Relaxed structures from a DFT study of these cases:
- C on O's site with added H near the interface of amorphous Al2O3 on β-Ga2O3(-201)
- C on O's site near the interface of amorphous Al2O3 on β-Ga2O3(-201)

They can include metastable forms and reference structures, such as a clean host or a free molecule. Learned potentials proposed many of the starting structures, and made any amorphous part.

A periodic cell (Al48CGa60O161, charge +4), relaxed in r2SCAN:
270
Lattice="10.5862 0 0 0.3246 10.5813 0 0 0 25.3893" pbc="T T T"
Al 0.476 9.921 0.024
Ga 5.977 8.66 0.149
Ga 3.696 6.64 0.223
Ga 9.903 2.241 0.331
Ga 7.835 0.128 0.403
Ga 1.719 4.21 0.445
O 3.4 4.84 0.826
O 5.456 6.926 0.807
O 7.632 9.055 1.031
O 1.009 2.643 1.075
O 0.421 5.478 1.084
O 4.79 9.944 1.102
O 9.604 0.455 1.159
O 3.912 1.901 1.233
O 6.226 3.998 1.154
O 8.402 6.091 1.16
O 6.678 1.42 1.255
O 2.621 7.68 1.277
O 10.493 8.482 1.312
O 1.865 10.418 1.307
O 8.834 3.361 1.399
Ga 6.48 5.856 2.005
Ga 4.365 3.741 2.068
Ga 3.223 9.265 2.148
Ga 2.097 1.583 2.222
Ga 1.049 7.17 2.221
Ga 8.71 8.012 2.189
Ga 5.091 0.774 2.404
Ga 7.295 2.875 2.464
Ga 9.392 4.925 2.478
Ga 10.849 10.102 2.62
O 4.965 5.279 3.131
O 7.147 7.335 3.148
O 2.79 3.189 3.167
O 9.908 6.698 3.25
O 3.342 0.376 3.293
O 5.532 2.501 3.33
O 7.688 4.594 3.368
O 2.077 6.03 3.419
O 4.298 8.189 3.409
O 1.501 8.82 3.395
O 0.642 1.058 3.487
O 9.271 9.444 3.475
O 6.461 10.256 3.54
O 8.323 1.766 3.636
O 10.525 3.918 3.583
Ga 3.8 6.487 3.893
Ga 1.67 4.35 4.02
Ga 6.008 8.513 3.971
Ga 10.025 2.246 4.136
Ga 7.804 0.098 4.167
Ga 3.209 0.517 5.132
Ga 9.773 6.866 5.103
Ga 5.399 2.631 5.158
Ga 7.579 4.728 5.202
Ga 1.396 8.944 5.219
O 4.895 0.976 5.787
O 7.055 3.071 5.849
O 9.265 5.208 5.754
O 3.679 6.607 5.821
O 0.848 7.283 5.759
O 3.068 9.444 5.766
O 2.054 1.709 5.924
O 1.5 4.5 5.903
O 6.435 5.966 5.881
O 8.629 8.045 5.926
O 5.883 8.693 5.874
O 9.862 2.377 6
O 4.273 3.806 5.99
O 10.799 10.154 5.976
O 7.654 0.292 6.051
Ga 4.866 5.435 6.85
Ga 0.518 1.124 6.942
Ga 2.634 3.267 6.889
Ga 1.917 6.219 6.917
Ga 7.092 7.441 6.906
Ga 4.115 8.332 6.899
Ga 6.257 10.385 6.898
Ga 8.149 2.026 7.038
Ga 10.285 4.14 6.967
Ga 9.261 9.557 6.955
O 5.317 7.129 7.937
O 2.567 7.744 7.933
O 7.5 9.19 7.949
O 9.323 0.749 8.017
O 0.899 2.9 7.958
O 3.14 5.029 7.958
O 0.389 5.618 8.034
O 4.754 9.875 7.962
O 8.753 3.553 8.068
O 1.547 0.057 8.208
O 3.611 2.21 8.166
O 5.928 4.475 8.186
O 8.112 6.418 8.242
O 10.279 8.511 8.228
O 6.522 1.532 8.286
Ga 5.215 2.889 8.536
Ga 3.259 0.487 8.673
Ga 1.419 8.923 8.704
Ga 9.823 6.822 8.781
Ga 7.624 4.759 8.866
Ga 0.758 3.103 9.79
Ga 2.989 5.201 9.809
Ga 5.21 7.113 9.792
Ga 7.512 9.091 9.776
Ga 9.407 0.79 9.861
Ga 6.562 1.408 10.247
O 2.465 3.521 10.347
O 0.454 1.374 10.377
O 6.887 7.53 10.445
O 9.087 9.755 10.426
O 5.281 2.728 10.503
O 4.684 5.505 10.487
O 4.024 8.326 10.52
O 6.312 10.298 10.516
O 3.307 0.621 10.577
O 1.798 6.346 10.623
O 1.318 9.077 10.563
O 8.219 1.952 10.712
O 10.194 4.173 10.743
O 7.48 4.762 10.749
O 9.657 6.984 10.673
Ga 1.498 0.245 11.482
Ga 3.55 2.492 11.475
Ga 4.703 9.797 11.453
Ga 2.465 7.839 11.601
Ga 0.254 5.762 11.67
Ga 10.117 8.701 11.653
Ga 8.672 3.53 11.819
Ga 5.823 4.465 11.842
Ga 7.904 6.616 11.79
O 10.819 10.266 12.485
O 5.125 1.019 12.64
O 2.155 1.797 12.567
O 4.193 3.874 12.645
O 2.936 9.597 12.555
O 8.49 8.31 12.682
O 1.389 4.756 12.81
O 9.163 5.494 12.804
O 6.344 6.064 12.787
O 0.673 7.579 12.792
O 5.654 8.865 12.802
O 9.889 2.508 12.949
O 3.459 6.868 12.942
O 7.115 3.378 12.976
C 6.096 0.75 13.335
Ga 1.019 3.068 13.268
Ga 3.065 5.15 13.421
Ga 7.3 9.46 13.424
Ga 5.147 7.267 13.488
Ga 10.035 0.856 13.717
Al 2.673 9.799 14.286
O 6.122 1.4 14.554
Al 9.184 5.602 14.587
Al 0.504 7.726 14.607
O 1.133 0.446 14.835
Al 7.063 3.34 14.787
O 4.278 10.089 14.919
O 8.837 0.699 15.031
O 0.879 3.054 15.126
O 0.218 6.06 15.121
O 8.749 3.991 15.166
O 5.673 4.443 15.24
O 2.936 5.118 15.232
O 2.033 8.426 15.184
O 7.932 6.655 15.315
O 7.13 9.458 15.317
Al 4.537 1.047 15.426
O 5.265 7.329 15.362
O 3.445 2.357 15.537
O 9.85 8.732 15.477
Al 6.354 5.996 15.892
Al 7.246 0.618 16.041
Al 1.722 1.735 16.021
Al 9.984 3.144 16.142
Al 4.032 3.981 16.166
Al 5.405 8.964 16.241
Al 10.165 10.351 16.325
O 7.283 2.424 16.425
Al 8.331 8.131 16.39
Al 1.487 5.366 16.458
O 5.284 0.35 16.884
O 10.509 1.556 16.921
Al 2.168 8.523 17.013
O 10.713 4.335 17.218
O 1.415 6.961 17.338
O 3.831 9.103 17.323
O 8.582 10.434 17.308
O 6.823 5.296 17.427
O 6.691 8.223 17.419
O 0.843 9.682 17.442
O 2.751 4.444 17.471
O 2.346 1.06 17.563
O 5.048 3.477 17.699
O 9.222 7.16 17.713
Al 6.874 3.384 17.941
Al 3.809 0.169 18.053
Al 8.166 5.883 18.386
Al 0.645 0.644 18.45
O 8.531 4.129 18.708
Al 0.26 7.376 18.737
Al 3.852 4.188 18.784
Al 10.298 4.111 18.92
Al 7.937 0.534 18.969
O 6.755 1.888 19.074
Al 6.678 8.287 19.214
O 9.573 0.905 19.45
O 10.657 5.746 19.592
O 2.12 7.898 19.626
O 4.414 0.466 19.677
O 4.256 5.614 19.689
O 4.961 8.39 19.745
O 0.618 2.878 19.778
O 7.514 6.769 19.772
O 7.712 9.624 19.797
O 10.306 8.576 19.938
O 1.312 0.14 19.963
O 3.555 2.952 20
Al 5.303 2.089 20.248
Al 3.644 7.211 20.153
Al 2.025 3.072 20.837
Al 1.304 9.098 20.826
O 5.891 3.723 20.927
Al 4.445 9.75 20.856
Al 0.066 1.258 20.955
Al 9.09 9.367 21.058
Al 0.348 5.792 21.347
Al 5.063 5.295 21.351
Al 7.995 6.402 21.46
O 1.701 4.65 21.672
O 9.263 5.16 21.829
O 4.114 6.861 21.832
O 2.949 9.41 21.798
O 10.59 10.227 21.847
O 5.484 1.461 21.933
O 1.601 1.824 21.962
O 0.907 7.309 22.015
O 8.67 7.917 22.035
O 6.419 6.208 22.127
O 5.601 9.304 22.101
O 9.513 2.162 22.169
O 8.188 10.528 22.267
Al 5.65 3.114 22.75
O 4.311 4.355 22.719
Al 6.211 0.059 22.76
Al 8.923 3.672 22.901
Al 5.497 7.629 22.865
Al 9.272 0.628 23.22
Al 2.69 4.745 23.181
O 7.228 3.682 23.48
Al 3.12 9.391 23.594
Al 1.774 1.706 23.7
Al 1.006 7.341 23.753
Al 8.64 8.192 23.805
O 6.923 7.922 24.035
O 3.087 0.516 24.105
O 2.096 3.392 24.152
O 2.235 6.117 24.218
O 4.292 8.156 24.215
O 0.255 1 24.327
O 9.903 6.969 24.279
O 1.533 8.934 24.264
O 5.301 2.396 24.386
O 9.797 4.07 24.407
O 9.432 9.688 24.38
O 6.254 10.488 24.51
O 8.282 1.641 24.641
Al 4.524 0.959 25.143
Al 6.842 2.864 25.14
Al 9.606 5.574 25.315

A periodic cell (Al48CGa60O161, charge +2), relaxed in r2SCAN:
270
Lattice="10.5862 0 0 0.3246 10.5813 0 0 0 25.3893" pbc="T T T"
Al 0.477 9.917 0.019
Ga 5.968 8.659 0.128
Ga 3.69 6.633 0.232
Ga 9.888 2.237 0.334
Ga 7.826 0.127 0.399
Ga 1.713 4.207 0.459
O 3.393 4.836 0.839
O 5.453 6.921 0.795
O 7.626 9.047 1.012
O 0.994 2.639 1.073
O 0.419 5.48 1.083
O 4.781 9.94 1.093
O 9.595 0.45 1.157
O 6.664 1.422 1.246
O 3.897 1.898 1.23
O 6.209 4.005 1.16
O 8.401 6.103 1.154
O 2.612 7.677 1.277
O 10.491 8.474 1.302
O 1.855 10.411 1.302
O 8.804 3.368 1.381
Ga 6.458 5.858 2.022
Ga 4.35 3.738 2.09
Ga 2.081 1.576 2.223
Ga 1.042 7.168 2.237
Ga 8.695 8.002 2.18
Ga 3.216 9.258 2.153
Ga 5.069 0.772 2.41
Ga 7.271 2.876 2.473
Ga 9.376 4.927 2.48
Ga 10.837 10.091 2.614
O 4.944 5.285 3.144
O 2.763 3.185 3.164
O 7.125 7.338 3.152
O 3.314 0.365 3.285
O 5.505 2.502 3.327
O 9.891 6.695 3.254
O 7.665 4.612 3.356
O 2.066 6.016 3.427
O 4.283 8.172 3.41
O 1.484 8.813 3.395
O 0.626 1.05 3.484
O 9.257 9.426 3.454
O 6.451 10.236 3.501
O 8.32 1.748 3.597
O 10.513 3.905 3.564
Ga 3.78 6.48 3.942
Ga 5.984 8.514 4.001
Ga 7.789 0.082 4.144
Ga 10.007 2.239 4.139
Ga 1.653 4.339 4.053
Ga 3.166 0.514 5.135
Ga 9.731 6.868 5.117
Ga 5.352 2.637 5.176
Ga 7.535 4.753 5.199
Ga 1.353 8.949 5.227
O 4.861 0.955 5.719
O 9.235 5.199 5.733
O 0.815 7.282 5.747
O 3.033 9.432 5.746
O 7.04 3.074 5.765
O 2.033 1.707 5.949
O 4.206 3.83 5.944
O 1.466 4.484 5.919
O 6.385 5.946 5.945
O 3.641 6.603 5.856
O 5.84 8.696 5.888
O 7.651 0.243 5.99
O 9.839 2.378 5.99
O 8.583 8.029 5.953
O 10.756 10.153 5.966
Ga 2.642 3.248 6.946
Ga 4.822 5.381 6.926
Ga 1.873 6.229 6.929
Ga 7.026 7.466 6.947
Ga 4.067 8.343 6.912
Ga 6.221 10.463 6.95
Ga 0.47 1.124 6.957
Ga 8.075 2.008 6.997
Ga 10.261 4.133 6.968
Ga 9.204 9.571 6.963
O 9.274 0.756 7.989
O 6.515 1.424 8.024
O 0.886 2.898 7.973
O 8.708 3.544 8.029
O 3.071 5.023 7.965
O 0.328 5.647 8.005
O 5.243 7.124 7.962
O 2.498 7.771 7.963
O 7.427 9.2 7.976
O 4.685 9.876 7.97
O 1.488 0.057 8.192
O 3.67 2.196 8.206
O 5.854 4.339 8.235
O 10.21 8.529 8.248
O 8.041 6.4 8.252
Ga 3.19 0.493 8.713
Ga 5.355 2.655 8.725
Ga 1.339 8.956 8.749
Ga 7.553 4.726 8.815
Ga 9.75 6.831 8.776
Ga 9.148 0.92 9.824
Ga 0.736 3.065 9.816
Ga 2.883 5.187 9.809
Ga 5.094 7.28 9.806
Ga 7.314 9.29 9.814
O 0.243 1.387 10.38
O 2.43 3.505 10.398
O 4.572 5.623 10.41
O 6.795 7.641 10.428
O 8.918 9.867 10.485
O 3.038 0.634 10.564
O 8.01 2.117 10.647
O 5.27 2.784 10.639
O 10.17 4.28 10.598
O 1.751 6.387 10.63
O 3.938 8.442 10.628
O 1.17 9.132 10.622
O 6.106 10.47 10.573
O 7.391 4.811 10.739
O 9.6 7.011 10.653
Ga 6.359 1.417 11.419
Ga 1.249 0.312 11.606
Ga 3.458 2.392 11.596
Ga 5.577 4.593 11.627
Ga 10.046 8.787 11.643
Ga 4.523 9.982 11.618
Ga 8.701 3.648 11.671
Ga 0.217 5.8 11.662
Ga 7.847 6.59 11.665
Ga 2.372 7.897 11.653
O 4.48 1.078 12.643
O 1.941 1.808 12.596
O 8.492 8.173 12.632
O 2.765 9.613 12.647
O 10.537 10.377 12.625
O 4.124 3.929 12.651
O 6.263 6.039 12.71
O 9.781 2.643 12.826
O 1.286 4.738 12.828
O 9.095 5.465 12.767
O 0.632 7.612 12.781
O 5.655 8.885 12.841
O 3.389 6.859 12.941
O 7.215 3.163 13.148
C 7.117 1.697 13.184
Ga 9.045 1.033 13.347
Ga 0.865 3.043 13.346
Ga 2.957 5.144 13.441
Ga 5.069 7.242 13.472
Ga 7.289 8.976 13.609
Al 4.564 1.168 14.407
Al 2.74 9.767 14.409
O 6.381 1.535 14.48
Al 9.2 5.633 14.577
Al 0.557 7.745 14.602
O 4.402 10.121 14.887
Al 7.107 3.385 15.023
O 1.3 0.329 15.131
O 0.24 6.082 15.11
O 9.082 1.073 15.208
O 0.926 3.009 15.173
O 8.788 4.034 15.187
O 2.959 5.1 15.25
O 2.134 8.32 15.2
O 5.746 4.537 15.297
O 8.005 6.788 15.278
O 5.345 7.429 15.315
O 7.272 9.545 15.285
O 3.628 2.32 15.39
O 9.963 8.849 15.407
Al 6.446 6.146 15.946
Al 7.241 0.69 16.122
Al 1.918 1.751 16.051
Al 9.948 2.943 16.103
Al 4.112 3.941 16.134
Al 10.55 10.482 16.096
Al 5.472 9.118 16.208
Al 1.474 5.291 16.451
Al 8.489 8.376 16.499
O 7.415 2.49 16.596
O 5.525 0.277 16.897
Al 2.28 8.475 17.024
O 0.08 1.546 17.052
O 10.659 4.277 17.182
O 3.917 9.153 17.286
O 8.651 10.338 17.262
O 2.749 4.296 17.433
O 6.932 5.348 17.428
O 1.517 6.895 17.358
O 6.757 8.209 17.371
O 0.959 9.624 17.462
O 2.503 1.133 17.622
O 5.12 3.517 17.739
O 9.326 7.237 17.715
Al 4.017 0.267 17.914
Al 6.943 3.442 18.068
Al 0.771 0.592 18.437
Al 8.274 5.942 18.377
Al 0.356 7.41 18.729
Al 3.847 4.148 18.77
O 8.549 4.194 18.825
Al 7.982 0.498 18.912
Al 10.321 4.101 18.897
O 6.821 1.889 19.128
Al 6.7 8.295 19.166
O 9.583 0.859 19.484
O 4.487 0.47 19.635
O 10.706 5.752 19.569
O 2.152 7.914 19.622
O 4.232 5.592 19.676
O 7.563 6.804 19.75
O 4.988 8.366 19.724
O 0.613 2.897 19.824
O 7.733 9.615 19.778
O 1.344 0.159 20.001
O 3.575 2.945 20.026
O 10.353 8.577 19.956
Al 3.666 7.203 20.135
Al 5.341 2.07 20.244
Al 2.038 3.068 20.848
Al 1.329 9.12 20.832
Al 4.462 9.756 20.794
Al 0.065 1.273 20.936
O 5.91 3.725 20.929
Al 9.116 9.389 21.03
Al 5.072 5.29 21.336
Al 0.37 5.791 21.326
Al 8.018 6.422 21.432
O 1.721 4.652 21.683
O 9.281 5.178 21.827
O 4.127 6.856 21.817
O 2.981 9.412 21.785
O 5.494 1.469 21.943
O 10.607 10.238 21.865
O 1.607 1.832 21.98
O 0.934 7.297 22.015
O 8.692 7.933 22.021
O 6.435 6.219 22.089
O 5.607 9.312 22.068
O 9.517 2.173 22.18
O 8.197 10.528 22.266
Al 6.217 0.056 22.744
O 4.329 4.365 22.726
Al 5.663 3.119 22.751
Al 5.509 7.638 22.833
Al 8.931 3.689 22.893
Al 9.283 0.631 23.211
Al 2.705 4.746 23.187
O 7.237 3.693 23.488
Al 3.135 9.4 23.578
Al 1.775 1.711 23.71
Al 1.02 7.343 23.748
Al 8.65 8.202 23.784
O 6.93 7.925 24.014
O 3.091 0.522 24.106
O 2.106 3.397 24.166
O 2.255 6.124 24.223
O 4.308 8.166 24.198
O 0.256 1.004 24.335
O 9.913 6.978 24.274
O 1.547 8.939 24.254
O 5.308 2.404 24.391
O 9.801 4.084 24.405
O 9.438 9.691 24.378
O 6.252 10.487 24.497
O 8.28 1.64 24.642
Al 4.53 0.963 25.143
Al 6.848 2.873 25.151
Al 9.61 5.587 25.313

A periodic cell (Al48CGa60O161, charge -1, net moment 1 μB), relaxed in r2SCAN:
270
Lattice="10.5862 0 0 0.3246 10.5813 0 0 0 25.3893" pbc="T T T"
Al 0.465 9.922 0.026
Ga 5.973 8.672 0.119
Ga 3.682 6.646 0.22
Ga 9.879 2.242 0.347
Ga 7.83 0.137 0.414
Ga 1.693 4.221 0.449
O 3.384 4.844 0.812
O 5.453 6.932 0.774
O 7.611 9.066 1.022
O 0.986 2.654 1.077
O 0.406 5.505 1.063
O 4.768 9.946 1.09
O 9.592 0.458 1.169
O 6.656 1.429 1.249
O 3.883 1.901 1.231
O 6.208 4.012 1.151
O 8.395 6.128 1.153
O 2.612 7.686 1.276
O 10.494 8.486 1.299
O 1.849 10.419 1.306
O 8.811 3.38 1.393
Ga 6.46 5.875 2.022
Ga 4.344 3.753 2.087
Ga 2.08 1.591 2.232
Ga 8.694 8.014 2.181
Ga 3.218 9.266 2.168
Ga 1.045 7.179 2.25
Ga 5.069 0.784 2.421
Ga 7.274 2.891 2.482
Ga 9.386 4.939 2.48
Ga 10.845 10.102 2.627
O 4.941 5.303 3.124
O 2.762 3.204 3.155
O 7.126 7.353 3.15
O 3.317 0.375 3.291
O 5.505 2.519 3.324
O 7.667 4.633 3.35
O 9.9 6.711 3.253
O 2.078 6.023 3.43
O 4.296 8.178 3.412
O 1.491 8.823 3.406
O 0.632 1.063 3.488
O 9.263 9.435 3.454
O 6.462 10.244 3.499
O 8.335 1.753 3.588
O 10.528 3.913 3.563
Ga 3.79 6.488 3.971
Ga 5.994 8.524 4.026
Ga 1.664 4.35 4.082
Ga 7.798 0.092 4.16
Ga 10.015 2.251 4.163
Ga 9.747 6.893 5.132
Ga 3.188 0.525 5.156
Ga 5.371 2.656 5.189
Ga 7.558 4.775 5.207
Ga 1.375 8.96 5.252
O 4.895 0.961 5.699
O 7.074 3.082 5.732
O 9.269 5.209 5.712
O 3.067 9.431 5.739
O 0.839 7.289 5.754
O 4.218 3.848 5.946
O 1.487 4.49 5.948
O 6.406 5.968 5.949
O 3.664 6.612 5.88
O 5.878 8.713 5.91
O 7.691 0.258 6.001
O 2.059 1.721 5.97
O 9.871 2.372 6.01
O 8.614 8.059 5.986
O 10.793 10.163 6.019
Ga 4.087 8.353 6.946
Ga 0.513 1.137 7.009
Ga 8.101 2.037 7.004
Ga 2.681 3.252 6.989
Ga 10.291 4.16 6.989
Ga 4.855 5.383 6.958
Ga 1.894 6.241 6.969
Ga 7.052 7.483 6.981
Ga 9.226 9.598 7.013
Ga 6.247 10.489 6.964
O 6.54 1.453 7.987
O 0.914 2.905 8.009
O 8.733 3.592 7.98
O 3.104 5.028 7.998
O 0.337 5.689 8.01
O 5.277 7.131 7.989
O 2.501 7.796 7.962
O 7.47 9.258 8.034
O 4.701 9.892 7.953
O 9.289 0.768 8.053
O 1.542 0.075 8.247
O 3.722 2.189 8.223
O 5.896 4.325 8.226
O 8.075 6.427 8.244
O 10.199 8.6 8.356
Ga 3.256 0.498 8.79
Ga 5.407 2.646 8.797
Ga 7.586 4.746 8.831
Ga 9.766 6.866 8.823
Ga 1.368 8.975 8.803
Ga 9.118 1.064 9.87
Ga 0.782 3.05 9.867
Ga 2.979 5.159 9.865
Ga 5.171 7.266 9.855
Ga 7.205 9.449 9.859
O 5.635 0.065 10.422
O 0.246 1.374 10.45
O 7.976 2.356 10.44
O 2.48 3.48 10.425
O 4.667 5.604 10.456
O 6.853 7.75 10.459
O 3.044 0.653 10.641
O 10.215 4.278 10.611
O 3.974 8.449 10.594
O 5.266 2.806 10.663
O 7.465 4.973 10.69
O 1.823 6.349 10.666
O 9.672 7.045 10.694
O 1.204 9.092 10.667
O 8.695 10.163 10.931
Ga 1.345 0.284 11.636
Ga 6.455 1.566 11.574
Ga 4.608 9.996 11.629
Ga 3.514 2.419 11.677
Ga 8.665 3.699 11.663
Ga 5.696 4.552 11.724
Ga 0.267 5.761 11.686
Ga 7.889 6.643 11.717
Ga 2.466 7.871 11.662
Ga 10.133 8.692 11.826
C 7.717 0.258 12.27
O 4.701 1.167 12.701
O 1.982 1.81 12.668
O 6.939 3.33 12.724
O 4.133 3.956 12.689
O 6.328 6.074 12.738
O 2.895 9.594 12.671
O 10.816 10.242 12.731
O 9.727 2.605 12.821
O 9.138 5.394 12.776
O 0.726 7.497 12.831
O 8.573 8.069 12.767
O 5.665 8.907 12.813
O 1.308 4.686 12.862
O 3.465 6.846 12.956
Ga 9.221 0.891 13.284
Ga 7.387 9.369 13.337
Ga 0.82 3.012 13.396
Ga 2.974 5.154 13.464
Ga 5.159 7.284 13.468
Al 2.797 9.721 14.434
Al 4.68 1.189 14.492
Al 6.91 3.362 14.51
Al 9.15 5.486 14.59
Al 0.59 7.616 14.637
O 6.354 1.698 14.892
O 4.457 10.139 14.937
O 9.098 0.976 15.148
O 8.557 3.865 15.074
O 0.199 5.95 15.133
O 1.318 0.238 15.165
O 0.76 2.919 15.231
O 5.685 4.491 15.213
O 2.188 8.226 15.175
O 7.273 9.487 15.21
O 2.897 5.043 15.276
O 8.026 6.656 15.33
O 5.341 7.359 15.32
O 3.559 2.292 15.359
O 10.01 8.736 15.407
Al 6.44 6.047 15.902
Al 1.88 1.714 16.005
Al 7.332 0.65 16.074
Al 4.077 3.884 16.094
Al 5.581 9.053 16.142
Al 10.521 10.352 16.144
Al 9.65 2.72 16.198
Al 1.367 5.135 16.447
Al 8.469 8.283 16.403
O 5.656 0.142 17.03
O 7.964 2.245 17.04
Al 2.361 8.304 16.978
O 0.103 1.364 17.119
O 10.482 4.162 17.188
O 8.732 10.194 17.213
O 1.517 6.771 17.344
O 6.766 8.096 17.326
O 3.968 9.049 17.26
O 2.65 4.147 17.431
O 6.919 5.244 17.395
O 2.612 1.036 17.549
O 1.05 9.447 17.453
O 5.098 3.496 17.665
O 9.317 7.181 17.698
Al 4.108 0.143 17.898
Al 6.977 3.391 18.077
Al 1.079 0.42 18.278
Al 8.211 5.934 18.35
Al 3.813 4.096 18.722
Al 0.33 7.413 18.678
Al 7.804 0.529 18.792
Al 10.219 4.094 18.916
O 8.465 4.243 18.973
Al 6.636 8.266 19.098
O 6.635 1.903 19.161
O 10.711 5.736 19.552
O 2.115 7.9 19.615
O 4.383 0.43 19.652
O 4.176 5.546 19.654
O 7.487 6.799 19.711
O 4.934 8.324 19.704
O 7.553 9.628 19.692
O 1.173 0.166 19.949
O 9.151 0.681 19.871
O 0.468 2.865 19.858
O 10.306 8.575 19.915
O 3.492 2.922 20.003
Al 3.617 7.163 20.107
Al 5.226 2.051 20.272
Al 1.944 3.055 20.822
Al 1.237 9.096 20.841
Al 4.422 9.701 20.784
Al 10.53 1.265 20.895
Al 9.06 9.599 20.857
O 5.82 3.706 20.964
Al 5.035 5.284 21.335
Al 0.332 5.809 21.301
Al 7.992 6.488 21.385
O 1.67 4.647 21.669
O 9.243 5.228 21.826
O 4.094 6.848 21.792
O 2.923 9.418 21.76
O 8.648 8.025 21.919
O 10.603 10.231 21.909
O 5.399 1.46 21.969
O 1.575 1.81 21.956
O 0.909 7.315 21.993
O 6.413 6.227 22.067
O 5.556 9.303 22.069
O 9.498 2.2 22.227
O 8.148 10.547 22.303
Al 6.166 0.056 22.74
Al 5.611 3.119 22.762
O 4.293 4.393 22.759
Al 5.488 7.632 22.821
Al 8.893 3.725 22.892
Al 9.263 0.637 23.212
Al 2.653 4.745 23.174
O 7.196 3.69 23.486
Al 3.108 9.4 23.553
Al 1.741 1.706 23.681
Al 0.984 7.358 23.729
Al 8.631 8.273 23.673
O 6.921 7.948 23.984
O 3.061 0.519 24.096
O 2.066 3.392 24.151
O 2.2 6.124 24.204
O 9.871 7.025 24.231
O 4.274 8.152 24.175
O 1.528 8.942 24.251
O 0.24 1.012 24.351
O 5.276 2.402 24.404
O 9.759 4.138 24.396
O 9.417 9.713 24.391
O 6.205 10.484 24.492
O 8.265 1.656 24.664
Al 4.495 0.955 25.148
Al 6.823 2.868 25.152
Al 9.589 5.642 25.295
